Simulation summary

Q: What does HSE06 on HSE06+D3(BJ) geometries give for an O atom (bonded to 4 Hf at 2.05 to 2.76 Å; 4.0 Å from the defect's centre; 3.9 Å into the amorphous HfO2 from the other interface) at interstitial H (charge -1; 6.6 Å into the amorphous HfO2 from the interface) in a stack of amorphous HfO2 on monolayer WSe2 (remark: one small model of the interface; includes a wider rearrangement of the stack)?
A: The ground-state IAO charge of O is -0.77 e.

Q: What does HSE06 hybrid DFT give for an O atom (bonded to 3 Al at 1.73 to 1.82 Å; 4.3 Å from the defect's centre; 3.0 Å into the amorphous Al2O3 from the interface) at an O vacancy (charge +1; spin moment 1 μB; 0.5 Å into the amorphous Al2O3 from the interface) in a stack of non-crystalline ZrO2 layer over a non-crystalline Al2O3 underlayer (remark: one small model of the interface)?
A: The ground-state IAO charge of O is -0.92 e.

Task: estimate the HSE06 hybrid DFT result for an O atom (bonded to 3 Hf at 2.04 to 2.16 Å; 5.1 Å from the defect's centre; 5.8 Å into the amorphous HfO2 from the other interface) at an O vacancy (charge -2; spin moment 2 μB; 5.1 Å into the amorphous HfO2 from the interface) in a stack of non-crystalline HfO2 layer over a non-crystalline Al2O3 underlayer (remark: one small model of the interface; includes a wider rearrangement of the stack).
Answer: ground-state IAO charge of O -0.79 e

Task: estimate the HSE06 hybrid DFT result for an O atom (bonded to 2 Si at 1.62 to 1.64 Å with an angle of 146°; 1.8 Å from the defect's centre; 2.6 Å into the amorphous SiO2 from the interface) at interstitial H (charge +1; 1.7 Å into the amorphous SiO2 from the interface) in a stack of monoclinic HfO2(001) on amorphous SiO2 (remark: one small model of the interface).
Answer: ground-state IAO charge of O -0.92 e

Q: What does HSE06 hybrid DFT give for an O atom (bonded to 1 Al at 1.81 Å, 1 Ga at 1.92 Å and 2 Zn at 1.96 to 2.26 Å; 2.8 Å from the defect's centre; 0.3 Å into the amorphous Al2O3 from the interface) at an O vacancy with added N (charge -1; 0.9 Å into the amorphous InGaZn4O7 from the interface) in a stack of non-crystalline Al2O3 layer over a non-crystalline InGaZn4O7 underlayer (remark: one small model of the interface)?
A: The ground-state IAO charge of O is -1.03 e.

Task: estimate the HSE06 hybrid DFT result for an O atom (bonded to 2 Al at 1.70 to 1.72 Å with an angle of 119°; 2.4 Å from the defect's centre; 5.2 Å into the amorphous Al2O3 from the interface at the Ga face (0001) of Al0.25Ga0.75N) at interstitial H (charge -1; 3.4 Å into the amorphous Al2O3 from the interface at the Ga face (0001) of Al0.25Ga0.75N) in a stack of Al2O3/Al0.25Ga0.75N(0001) (remark: one small model of the interface; the glass has partly ordered).
Answer: ground-state IAO charge of O -0.96 e

Q: What does HSE06 hybrid DFT give for an O atom (bonded to 1 Si at 1.70 Å, 1 Al at 1.88 Å and 1 In at 2.36 Å; bonded to the added Si; 0.4 Å into the amorphous Al2O3 from the interface) at a Ga dangling bond (backed by two As and one O) with Si in place of the Ga (charge 0; 0.2 Å into the In0.5Ga0.5As from the interface) in a stack of cation-terminated In0.5Ga0.5As(001)/Al2O3 heterostructure (remark: one small model of the interface; the alloy is an ordered stand-in)?
A: The ground-state IAO charge of O is -0.83 e.

Task: estimate the HSE06 hybrid DFT result for an O atom (bonded to 1 Ga at 1.81 Å, 1 Al at 1.83 Å and 1 Mg at 1.94 Å; bonded to the added Mg; 0.3 Å into the amorphous Al2O3 from the interface) at a Ga dangling bond (backed by two As and one O) with Mg in place of the Ga (charge +2; 0.2 Å into the amorphous Al2O3 from the interface) in a stack of Al2O3 film on the Ga-terminated GaAs(001) substrate (remark: one small model of the interface; includes a wider rearrangement of the stack; atoms move off their sites; the defect has rebonded away from its first site).
Answer: ground-state IAO charge of O -1.00 e

Task: estimate the HSE06 hybrid DFT result for an O atom (bonded to 1 Ga at 1.81 Å, 1 In at 2.06 Å and 1 Zn at 2.08 Å; 4.4 Å from the defect's centre; 4.9 Å into the amorphous InGaZnO4 from the interface) at a Ga vacancy with added 2 H (charge +1; 2.0 Å into the amorphous InGaZnO4 from the interface) in a stack of non-crystalline Al2O3 layer over a non-crystalline InGaZnO4 underlayer (remark: one small model of the interface; includes a wider rearrangement of the stack).
Answer: ground-state IAO charge of O -0.95 e